First-principles data

| Crystal | Space group | System | Method | Result |
|---|---|---|---|---|
| YNiCu | - | (110) film, about 9 Å thick (on the ordered crystal's own axes), with Ag for the outermost Cu | HSE06 hybrid DFT | density of states within about 0.2 eV of the Fermi energy 0.415 states/eV per atom |
| (10-11)-oriented CoPt4 surface | R-3m, No. 166 | 4.7 Å thin film | DFT (PBEsol) | density of states within about 0.2 eV of the Fermi energy 1.238 states/eV per atom; near-E_F spin polarization -18.88 %; maximum local spin moment 2.022 μ_B |
| La4YAu5 | P4/mmm | (101) surface, 14.4 Å film | r2SCAN meta-GGA | density of states within about 0.2 eV of the Fermi energy 0.752 states/eV per atom |
| CaPd2SiP | I4mm, No. 107 | - | HSE06 hybrid DFT | density of states within about 0.2 eV of the Fermi energy 0.318 states/eV per atom |